Calculated properties

formula; case; functional; remark; result
Ca2Al2O5(110)/Mg2V2O7(001) interface; -; r2SCAN+rVV10 with HSE06 band edges; -; "Ev(film) - Ev(substrate) 2.47 eV; Ec(film) - Ec(substrate) 3.54 eV"
Ta3Sb/3C-SiC(110) Schottky contact; -; r2SCAN meta-GGA; -; interface energy per unit area 1.79 J/m2
CoAl(110) on a TiB(210) substrate; -; r2SCAN+rVV10; -; "interfacial cleavage energy 4.50 J/m2; interfacial work of adhesion (bounded above by 2γ of the metal) 4.50 J/m2; contact angle (CA) 47 °; interface spacing 1.59 Å"
Al0.375Ga0.625As/Al0.875Ga0.125As heterostructure on a (001) GaAs substrate; -; HSE06+SOC; -; "Ec(second layer) - Ec(first layer) -0.142 eV; Ev(first layer) - Ev(second layer) 0.294 eV; calculated band gap Eg of the first layer 1.812 eV; calculated band gap Eg of the second layer 1.965 eV"
Sb2S3(100)/Ca3Ti2O7(100) interface; -; r2SCAN+rVV10 with HSE06 band edges; -; "Ev(film) - Ev(substrate) 1.32 eV; Ec(film) - Ec(substrate) -0.93 eV"
RbAu(100) grown on LiOH(001); -; r2SCAN+rVV10; -; "work of separation (WoS) 0.33 J/m2; closest atomic contact across the interface 2.63 Å; dipole potential step across the interface -0.12 eV"
1L-BiOBr/In(001) interface; -; r2SCAN+rVV10; -; "energy per unit area to separate the interface into unrelaxed slabs 0.266 J/m2; interface distance d 3.40 Å; WF of the contact 4.077 eV; E_vac(with sheet) − E_vac(without sheet) 0.392 eV"
ZnSnSb2(100) grown on cubic CdSe(100), lattice match 3; -; r2SCAN+rVV10; -; "interfacial separation energy per unit area 1.06 J/m2; minimum atom–atom separation across the interface 2.50 Å; potential energy step across the interfacial dipole layer -0.07 eV"
NbIr(101) grown on TiRe(110); -; r2SCAN+rVV10; -; "work of separation (WoS) 5.48 J/m2; closest atomic contact across the interface 2.62 Å; junction contact potential -0.52 eV"
In0.125Al0.875As0.3125P0.6875/AlAs0.9375P0.0625 heterostructure on a (001) GaAs substrate; -; HSE06+SOC; -; "Ec(second layer) - Ec(first layer) 0.179 eV; Ev(first layer) - Ev(second layer) -0.151 eV; calculated band gap Eg of the first layer 1.959 eV; calculated band gap Eg of the second layer 1.987 eV"
Fm-3m Fe3Al(111) on Fddd TiSi2(001); -; r2SCAN+rVV10; -; "work of separation (WoS) 3.90 J/m2; closest atomic contact across the interface 2.25 Å; junction contact potential 0.09 eV"
TiN(100) grown on AcH2(111); -; r2SCAN+rVV10; -; "work of separation (WoS) 1.15 J/m2; closest atomic contact across the interface 2.00 Å; junction contact potential 0.49 eV"
HfH2(101) grown on SrS2(112); -; r2SCAN+rVV10; -; "closest atomic contact across the interface 2.33 Å; dipole potential step across the interface 0.90 eV"
Hg0.1875Zn0.8125Te/Zn0.25Cd0.75Se0.6875Te0.3125 heterostructure on a (001) Hg0.1875Zn0.8125Te substrate; -; HSE06+SOC; -; "Ec(second layer) - Ec(first layer) -0.661 eV; Ev(first layer) - Ev(second layer) 0.455 eV; calculated band gap Eg of the first layer 1.444 eV; calculated band gap Eg of the second layer 1.238 eV"
crystalline W3TiN4 on a-HfO2, interfacial oxygen 4.5 nm⁻²; -; r2SCAN meta-GGA; "a learned potential made the glass; this method failed its lab check"; effective work function (EWF) 4.780 eV
Ta2C(01-11) grown on MgO(100); -; r2SCAN+rVV10; this method failed a lab check: work of separation; work of separation (WoS) 1.24 J/m2
SrO2(001)/K2PtCl6(100) interface; -; r2SCAN+rVV10 with HSE06 band edges; -; "Ev(film) - Ev(substrate) 0.63 eV; Ec(film) - Ec(substrate) 2.41 eV"
Sc3InN(100) grown on Hf3Si2(100); -; r2SCAN+rVV10; -; "work of separation (WoS) 2.92 J/m2; closest atomic contact across the interface 2.21 Å; junction contact potential -0.52 eV"
PtSi on CdTe(110); -; r2SCAN with HSE06 band edges; "this method failed a lab check: a barrier's change between two contacts on one III–V crystal; this method failed a lab check: a barrier's change between two nitrides or other such compounds on Si or Ge"; "barrier height ΦBn 0.20 eV; barrier height ΦBp 1.04 eV"
WSSe/MoTeS van der Waals heterostructure; -; HSE06 with r2SCAN's spin-orbit shift; -; "calculated band gap Eg of the bottom layer 1.490 eV; calculated band gap Eg of the top layer 1.904 eV"
LaRu2(111) grown on HfS2(0001); -; r2SCAN+rVV10; this method failed a lab check: work of separation; work of separation (WoS) 1.42 J/m2
Hf in place of Ni at the interface of NiSi(101) on Si(111); 1.95×10¹⁴ per cm²; r2SCAN meta-GGA; "another sort of site lies lower; a lone dopant may differ; an idealized interface; this method failed its lab check"; "Schottky barrier height for electrons, φBn 0.49 eV; ΦBp 0.29 eV"
Cd(0001) on a 4H-structured SiC(10−10) substrate; -; r2SCAN+rVV10 with HSE06 band edges; -; barrier height ΦBn 1.77 eV
I4/mcm CuAl2(110) on P42/nmc ZrO2(001); -; r2SCAN+rVV10; -; "closest atomic contact across the interface 1.79 Å; dipole potential step across the interface 0.72 eV"
P4/mmm MnAl(001) on I-42d ZnSnSb2(100); -; r2SCAN+rVV10 with HSE06 band edges; this method failed a lab check: a barrier's change between two metals on one substrate; "barrier height ΦBn 0.56 eV; barrier height ΦBp -0.20 eV"
amorphous Ga0.8Ta0.2O1.7 on InAs; -; r2SCAN with hybrid band edges; "a learned potential made the glass; this method failed its lab check"; "CBO (barrier for electrons) 2.05 eV; VBO (barrier for holes) 3.192 eV"
Pt/GaAs junction, Pt(001) on GaAs(001), with O_As at the interface; 0.78×10¹⁴ per cm²; r2SCAN meta-GGA; "the reference site may not be converged; an idealized interface; this method failed its lab check on Si and Ge"; impurity segregation energy (interface minus bulk GaAs) -1.76 eV
Bi(0001) on a PbO(001) substrate; -; r2SCAN+rVV10; this method failed a lab check: a work of adhesion's change between two substrates; "interfacial cleavage energy 0.32 J/m2; interfacial work of adhesion (bounded above by 2γ of the metal) 0.32 J/m2; contact angle (CA) 88 °"
Pm-3m ScPt(110) on I41/amd Mg2NF(101); -; r2SCAN+rVV10; -; "closest atomic contact across the interface 1.95 Å; dipole potential step across the interface 1.26 eV"
largely disordered MgPt on amorphous Al2O3 with 4.5 O/nm² between them; -; r2SCAN meta-GGA; "a learned potential made the glass; this method failed its lab check"; effective work function (EWF) 4.543 eV
ScRu/AlGaAs2(001) Schottky contact; -; r2SCAN meta-GGA; -; interface energy per unit area -0.29 J/m2
ZnSe/In0.3125Ga0.6875As heterostructure on a (110) GaAs substrate; -; HSE06+SOC; this method failed a lab check: barrier for electrons; Ec(second layer) - Ec(first layer) -0.300 eV